Calculated properties

Q: What does r2SCAN meta-GGA give for an O atom (bonded to 1 In, 1 Ga and 2 Zn; 3.00 Å from the defect) at an O vacancy holding one H (charge -1; as H on metal; the missing O was bonded to 2 Ga and 1 Zn; nearest metals Ga at 1.9 Å, Zn at 2.5 Å, Ga at 2.9 Å, Ga at 3.1 Å and In at 3.6 Å) in amorphous InGaZnO4 (remark: such values missed their lab check; a learned potential made the glass; metals trap two of the electrons, and in HSE06 such forms are almost never as stable as charge +1; includes a lasting rearrangement of the glass)?
A: The ¹⁷O quadrupole coupling constant (C_Q) is 2.27 MHz and the quadrupole asymmetry parameter η is 0.48.

Task: estimate the transition-state theory on rev-vdW-DF2//r2SCAN+rVV10 (no better than guessing on published processes) result for the initial uptake of (2,4-dimethylpentadienyl)(ethylcyclopentadienyl)ruthenium with no inhibitor on clean Ru(0001) surface versus an a-TiO2 surface with 4.1 OH groups per nm² (at 10 Pa precursor) (remark: this method missed its lab check on sticking probabilities; first steps on ideal surfaces, not a film's selectivity; one patch of a glass that a learned potential made; this approach missed its lab check on selectivity; uptake on Ru(0001) may be too high; uptake on TiO2 may be too low).
Answer: log10 of the uptake selectivity for Ru(0001) over TiO2 (ratio of rates) at 250 °C 5.4 and log10 of the uptake selectivity for Ru(0001) over TiO2 (ratio of rates) at 350 °C 4.5

Task: estimate the r2SCAN meta-GGA result for a single Ga atom inserted into an amorphous SiN:H network with 20 at.% H (charge state +3, averaged over the lowest-energy site in each cell) (remark: this method missed its lab check; the glass is a bond-switching model; the guest binds to a flaw of the glass in some cells).
Answer: shortest Ga–X distance (X = any atom) 1.80 angstrom

Q: What does PBE0-D3(BJ)//ωB97X-D3(BJ) give for the gas-phase dissociative ionization e⁻ + W(CF3)F5 → W(CF3)F4⁺ (rearranged) + F + 2 e⁻ (remark: not checked against measurements)?
A: The 0 K thermochemical limit for the reaction is 13.28 eV.

Task: estimate the RPBE//rev-vdW-DF2 result for the CH3N(C)CH2CNCH3 + O → CH3N(C)CH2CNCH2 + OH reaction with all species adsorbed on Ni(111) (remark: not checked against measurements).
Answer: reaction energy with each species adsorbed separately 0.81 eV

Task: estimate the HSE06 + a hydrogenic model with r2SCAN's band mass result for a Li_i center in rutile O2Sn (P42/mnm) (remark: a lower state may be missing; the host's gap may be too narrow; this method missed its lab check).
Answer: (0/+) thermodynamic transition level above the valence band edge 2.84 eV and (0/+) thermodynamic transition level below the conduction band edge 0.03 eV

Task: estimate the PBEsol ΔSCF on HSE06 geometries result for an O atom (bonded to 2 Si at 1.60 to 1.61 Å with an angle of 146°; 3.8 Å from the defect's centre; 5.6 Å into the amorphous SiO2 from the interface) at interstitial H (charge -1; 4.3 Å into the amorphous SiO2 from the interface) in a stack of SiO2 on the (001) surface of Si0.75Ge0.25 constrained in plane to the silicon lattice (remark: atoms' shifts narrowly missed their lab check; one small model of the interface; the alloy is an ordered stand-in).
Answer: O 1s BE shift (reference: mean peak position inside the amorphous SiO2, defect absent) -0.48 eV, O 1s binding energy shift due to initial-state effects, relative to the line averaged over the interior of the amorphous SiO2 before the defect is introduced -0.56 eV and O 1s final-state shift, referenced to the mean peak position in the interior of the pristine amorphous SiO2 0.08 eV

Q: What does optB88-vdW//rev-vdW-DF2 give for adsorbed SiH3OC(CH3)(CHC(CH3)(O)) on Ir(211) (remark: the same calculation in rev-vdW-DF2 missed its lab check on binding energies; a lower, chelated state may have been missed; some starts fell apart, so it may be short-lived)?
A: The ΔG_ads (harmonic approximation, 200 °C, 10 Pa) is -1.33 eV, the ΔG_ads (harmonic approximation, 300 °C, 10 Pa) is -1.03 eV and the ΔG_ads (harmonic approximation, 400 °C, 10 Pa) is -0.72 eV.